Within r2SCAN, Hf₂NiAl₃ in P6₃/mmc (remark: the magnetic order is undecided) is found to have a largest site-resolved magnetic moment of 0.34 μ_B, a magnetic polarization J of 0.16 T, a magnitude of the spin polarisation of the Fermi-level density of states of 24 % and an energy of the lowest non-ferromagnetic order relative to the ferromagnetic state of 2 meV per magnetic atom.
Within r2SCAN, Zr₆FeTe₂ in P6̄2m is found to have a largest site-resolved magnetic moment of 1.83 μ_B, a magnetic polarization J of 0.08 T and a magnitude of the spin polarisation of the Fermi-level density of states of 1 %.
Within r2SCAN+U, LaMn3V4O12 in Im-3 is found to have a largest site-resolved magnetic moment of 3.64 μ_B, a magnetic polarization J of 1.11 T and an energy of the lowest non-ferromagnetic order relative to the ferromagnetic state of 21.1 meV per magnetic atom.
Within r2SCAN, EuMn₇O₁₂ in Im3̄ (remark: the magnetic order is undecided) is found to have a largest site-resolved magnetic moment of 6.44 μ_B, a magnetic polarization J of 1.19 T, a magnitude of the spin polarisation of the Fermi-level density of states of 63 % and an energy of the lowest non-ferromagnetic order relative to the ferromagnetic state of -5 meV per magnetic atom.
HfBeBi in P4/nmm was studied in r2SCAN+rVV10 (remark: the magnetic order is undecided), where its largest site-resolved magnetic moment equals 0.15 μ_B, its magnetic polarization J equals 0.06 T, its magnitude of the spin polarisation of the Fermi-level density of states equals 15 % and its energy of the lowest non-ferromagnetic order relative to the ferromagnetic state equals 0.0 meV per magnetic atom.
Within r2SCAN, MoMn₃Ni₁₂ in Im3̄m is found to have a largest site-resolved magnetic moment of 3.66 μ_B, a magnetic polarization J of 1.09 T, a magnitude of the spin polarisation of the Fermi-level density of states of 31 % and an energy of the lowest non-ferromagnetic order relative to the ferromagnetic state of 39 meV per magnetic atom.
Within PBEsol, Fe5Pd7 in P4/mmm is found to have a largest site-resolved magnetic moment of 3.23 μ_B, a magnetic polarization J of 1.24 T, a magnitude of the spin polarisation of the Fermi-level density of states of 58 % and an energy of the lowest non-ferromagnetic order relative to the ferromagnetic state of 37 meV per magnetic atom.
Within r2SCAN, Th2S3 in Pnma (remark: the magnetic order is undecided) is found to have a largest site-resolved magnetic moment of 0.06 μ_B, a magnetic polarization J of 0.03 T, a magnitude of the spin polarisation of the Fermi-level density of states of 22 % and an energy of the lowest non-ferromagnetic order relative to the ferromagnetic state of 2 meV per magnetic atom.
Within r2SCAN, tetragonal spinel NiRh₂O₄ is found to have a largest site-resolved magnetic moment of 1.52 μ_B, a magnetic polarization J of 0.00 T and an energy of the lowest non-ferromagnetic order relative to the ferromagnetic state of -9 meV per magnetic atom.
Within r2SCAN+rVV10, Mn₂AlCr₃Se₈ in R3̄m is found to have a largest site-resolved magnetic moment of 4.22 μ_B, a magnetic polarization J of 0.74 T and an energy of the lowest non-ferromagnetic order relative to the ferromagnetic state of 2 meV per magnetic atom.
Within r2SCAN, Li₂Fe₂W₃O₁₂ in Pbcn is found to have a largest site-resolved magnetic moment of 3.37 μ_B, a magnetic polarization J of 0.00 T and an energy of the lowest non-ferromagnetic order relative to the ferromagnetic state of -3 meV per magnetic atom.
Cs2TaI6 in Fm-3m was studied in r2SCAN+rVV10, where its largest site-resolved magnetic moment equals 0.69 μ_B, its magnetic polarization J equals 0.03 T and its energy of the lowest non-ferromagnetic order relative to the ferromagnetic state equals 5 meV per magnetic atom.
Within r2SCAN+rVV10, GdBiTe₃ in R3m (remark: the magnetic order is undecided) is found to have a largest site-resolved magnetic moment of 7.03 μ_B, a magnetic polarization J of 0.47 T and an energy of the lowest non-ferromagnetic order relative to the ferromagnetic state of -1 meV per magnetic atom.
Pd₈Au₂Hg in C2/m was studied in r2SCAN (remark: the magnetic order is undecided), where its largest site-resolved magnetic moment equals 0.11 μ_B, its magnetic polarization J equals 0.05 T, its magnitude of the spin polarisation of the Fermi-level density of states equals 27 % and its energy of the lowest non-ferromagnetic order relative to the ferromagnetic state equals 0.0 meV per magnetic atom.
CaV₃O₆ in Immm was studied in r2SCAN, where its largest site-resolved magnetic moment equals 1.00 μ_B, its magnetic polarization J equals 0.22 T and its energy of the lowest non-ferromagnetic order relative to the ferromagnetic state equals 14 meV per magnetic atom.
ZnMnF₆ in R3̄ was studied in r2SCAN, where its largest site-resolved magnetic moment equals 2.44 μ_B, its magnetic polarization J equals 0.37 T and its energy of the lowest non-ferromagnetic order relative to the ferromagnetic state equals 1 meV per magnetic atom. In experiments on it, the saturation moment per atom is 0.359 μB (LiSbF6 type, 4.2 K, magnetization vs 1/H).